First-principles data

Within PBE+U, cubic O$_{4}$Zn$_{3}$ [Fd$\bar{3}$m, no. 227] is found to have an electronic DOS in a window of about ±0.4 eV centered on the Fermi energy of 0.817 states/eV per atom. tetragonal MnZn$_{3}$ [P4/mmm, no. 123] ((100)-plane biaxial strain: +2.25%) was studied in PBE, where its electronic DOS in a window of about ±0.4 eV centered on the Fermi energy equals 0.459 states/eV per atom, its highest spin magnetic moment among all atomic sites equals 2.853 μ_B, its strain energy E$_{s}$ equals 6.754 meV per atom and its average in-plane normal stress (+ tensile, − compressive) equals 3.618 GPa. In experiments on unstrained MnZn3 (α), the ordered moment is 2.5 μB (for Mn, neutron diffraction). Within GFN1-xTB (tight binding), Mo3ReS8 [Pm] (+1.6% biaxial strain in the (001) plane) (remark: doubtful: it relaxed to a cell whose proportions differ from the given one's by over 8%) is found to have an electronic DOS in a window of about ±0.4 eV centered on the Fermi energy of 0.233 states/eV per atom, a strain energy E$_{s}$ of 4.916 meV per atom and an average in-plane normal stress (+ tensile, − compressive) of 2.787 GPa. monoclinic ordered Si$_{0.5}$Sn$_{0.5}$ [Cm, no. 8] ((001) in-plane biaxial strain of +3%, no out-of-plane cell relaxation) was studied in revTPSS (remark: doubtful), where its electronic DOS in a window of about ±0.4 eV centered on the Fermi energy equals 0.443 states/eV per atom and its strain energy E$_{s}$ equals 15.89 meV per atom.